Calculated properties

According to r2SCAN meta-GGA, a Zn atom (with a share of the trapped electrons; neighbours O at 1.95, 2.02 and 2.12 Å; nearest metal Zn at 2.48 Å; 1.62 Å from the defect) at an O vacancy (charge 0; the missing O was bonded to 4 Zn; nearest metals Zn at 1.6 Å, Zn at 1.8 Å, Zn at 1.9 Å, Zn at 2.1 Å and Zn at 3.5 Å) in amorphous In-Zn oxide (In:Zn = 1:3) (remark: not checked against measurements; a learned potential made the glass; with the core hole its sign may differ) has a Zn 1s binding energy shift without final-state effects, relative to the Zn average in the defect-free film of 0.80 eV and a defect-induced initial-state shift in the Zn 1s binding energy of the same atom of 1.11 eV.
According to r2SCAN meta-GGA, a Zn atom (bonded to 3 O; to 4 O without the defect; 2.73 Å from the defect) at an O vacancy holding one H (charge +1; as H on metal; the missing O was bonded to 3 In and 1 Zn; nearest metals In at 2.3 Å, In at 2.4 Å, In at 2.4 Å, Zn at 2.7 Å and In at 2.9 Å) in amorphous In-Zn oxide (In:Zn = 2:1) (remark: not checked against measurements; a learned potential made the glass; the structure isn't a minimum in HSE06; includes a lasting rearrangement of the glass; without the cell's charged background, about 0.2 eV higher per unit of positive charge; with the core hole its sign may differ) has a Zn 1s binding energy shift without final-state effects, relative to the Zn average in the defect-free film of 0.58 eV and a defect-induced initial-state shift in the Zn 1s binding energy of the same atom of -0.03 eV.
According to r2SCAN meta-GGA, a Zn atom (bonded to 4 O; 2.73 Å from the defect) at interstitial H (charge -1; as H on metal; nearest metals Ga at 1.6 Å, In at 1.9 Å, Zn at 2.7 Å, Zn at 3.0 Å and Ga at 3.2 Å) in amorphous indium gallium zinc oxide with an atomic ratio of In:Ga:Zn = 2:1:3 (remark: not checked against measurements; a learned potential made the glass; usually not the lowest form at this charge; without the cell's charged background, about 0.2 eV higher per unit of positive charge; with the core hole its sign may differ) has a Zn 1s binding energy shift without final-state effects, relative to the Zn average in the defect-free film of -0.61 eV and a defect-induced initial-state shift in the Zn 1s binding energy of the same atom of 0.04 eV.
According to r2SCAN meta-GGA, a Zn atom (bonded to 4 O; to 5 O without the defect; 3.35 Å from the defect) at an O vacancy holding two H (charge 0; as two H on metals; the missing O was bonded to 2 Ga and 2 Zn; nearest metals Zn at 1.9 Å, Ga at 2.0 Å, Ga at 2.1 Å, Zn at 2.4 Å and Zn at 3.4 Å) in amorphous indium gallium zinc oxide with an atomic ratio of In:Ga:Zn = 1:3:2 (remark: not checked against measurements; a learned potential made the glass; with the core hole its sign may differ) has a Zn 1s binding energy shift without final-state effects, relative to the Zn average in the defect-free film of 0.12 eV and a defect-induced initial-state shift in the Zn 1s binding energy of the same atom of 0.16 eV.
According to r2SCAN meta-GGA, a Zn atom (bonded to 4 O; 3.67 Å from the defect) at an O vacancy holding two H (charge 0; as two H on metals; the missing O was bonded to 1 In and 2 Ga; nearest metals In at 1.9 Å, Ga at 2.0 Å, Ga at 2.5 Å, Ga at 3.2 Å and Ga at 3.6 Å) in amorphous indium gallium zinc oxide with an atomic ratio of In:Ga:Zn = 2:3:1 (remark: not checked against measurements; a learned potential made the glass; includes a lasting rearrangement of the glass; with the core hole its sign may differ) has a Zn 1s binding energy shift without final-state effects, relative to the Zn average in the defect-free film of -0.15 eV and a defect-induced initial-state shift in the Zn 1s binding energy of the same atom of -0.08 eV.
According to r2SCAN meta-GGA, a Zn atom (bonded to 4 O; 3.43 Å from the defect) at an O vacancy holding one H (charge +1; as H on metal; the missing O was bonded to 1 Ga and 3 Zn; nearest metals Ga at 1.8 Å, Zn at 2.0 Å, Zn at 2.3 Å, Zn at 3.1 Å and Ga at 3.4 Å) in amorphous Ga-Zn-O with Ga:Zn = 1:2 (remark: not checked against measurements; a learned potential made the glass; includes a lasting rearrangement of the glass; without the cell's charged background, about 0.2 eV higher per unit of positive charge; with the core hole its sign may differ) has a Zn 1s binding energy shift without final-state effects, relative to the Zn average in the defect-free film of 0.20 eV and a defect-induced initial-state shift in the Zn 1s binding energy of the same atom of 0.11 eV.
According to r2SCAN meta-GGA, a Zn atom (bonded to 4 O; 3.99 Å from the defect) at interstitial H (charge -1; as H on metal; nearest metals Ga at 1.6 Å, Ga at 2.5 Å, Ga at 2.9 Å, Ga at 3.0 Å and Ga at 3.2 Å) in amorphous Ga-Zn-O with Ga:Zn = 2:1 (remark: not checked against measurements; a learned potential made the glass; usually not the lowest form at this charge; without the cell's charged background, about 0.2 eV higher per unit of positive charge; with the core hole its sign may differ) has a Zn 1s binding energy shift without final-state effects, relative to the Zn average in the defect-free film of -0.53 eV and a defect-induced initial-state shift in the Zn 1s binding energy of the same atom of 0.06 eV.
At the r2SCAN meta-GGA level, a Zn atom (with a share of the trapped electrons; neighbours O at 2.01, 2.01 and 2.04 Å; nearest metal Zn at 2.60 Å; 1.99 Å from the defect) at an O vacancy (charge 0; the missing O was bonded to 1 In and 3 Zn; nearest metals Zn at 1.7 Å, Zn at 1.9 Å, Zn at 2.0 Å, In at 2.6 Å and Zn at 3.1 Å) in amorphous In-Zn-O with In:Zn = 1:5 (remark: not checked against measurements; a learned potential made the glass; it may ionize in a larger cell; with the core hole its sign may differ) shows a Zn 1s binding energy shift without final-state effects, relative to the Zn average in the defect-free film of 0.44 eV and a defect-induced initial-state shift in the Zn 1s binding energy of the same atom of 0.48 eV.